Simulation summary

Compound, Space group, Functional, Elastic Debye temperature θD [K]
orthorhombic Y2S2Se, #71, PBEsol, 284.9